Calculated properties

trigonal Ba3Cu2Zn2P4 in P-3m1, No. 164 | r²SCAN | imaginary part of the interband dielectric function at 3 eV 9.5 | imaginary part of the interband dielectric function at 5 eV 10
Ba3Mg4Si4 in Immm | r²SCAN | imaginary part of the interband dielectric function at 0.5 eV 1.7 | imaginary part of the interband dielectric function at 0.75 eV 4.1 | imaginary part of the interband dielectric function at 1 eV 4.7 | imaginary part of the interband dielectric function at 1.25 eV 7.9 | imaginary part of the interband dielectric function at 1.5 eV 13 | imaginary part of the interband dielectric function at 2 eV 22
BaIr3Ga2 in P6/mmm | r²SCAN | imaginary part of the interband dielectric function at 0.5 eV 17 | imaginary part of the interband dielectric function at 0.75 eV 32 | imaginary part of the interband dielectric function at 1 eV 52 | imaginary part of the interband dielectric function at 1.25 eV 49 | imaginary part of the interband dielectric function at 1.5 eV 21 | imaginary part of the interband dielectric function at 2 eV 13
orthorhombic Rh2CuZn3 in Cmmm, No. 65 | r²SCAN | imaginary part of the interband dielectric function at 3 eV 11 | imaginary part of the interband dielectric function at 5 eV 8.7
NbNi2Te3 in P21/m | r²SCAN+rVV10 | imaginary part of the interband dielectric function at 3 eV 11 | imaginary part of the interband dielectric function at 5 eV 9.6
tetragonal Mg4HfPt5 in P4/mmm, No. 123 | r²SCAN | imaginary part of the interband dielectric function at 3 eV 8.5 | imaginary part of the interband dielectric function at 5 eV 6.5
Ni2Cu3Al in Cmmm | r²SCAN | imaginary part of the interband dielectric function at 3 eV 11 | imaginary part of the interband dielectric function at 5 eV 7.0
monoclinic Au2AlSn in P21/m, No. 11 | r²SCAN | imaginary part of the interband dielectric function at 0.5 eV 104 | imaginary part of the interband dielectric function at 0.75 eV 84 | imaginary part of the interband dielectric function at 1 eV 65 | imaginary part of the interband dielectric function at 1.25 eV 48 | imaginary part of the interband dielectric function at 1.5 eV 39 | imaginary part of the interband dielectric function at 2 eV 25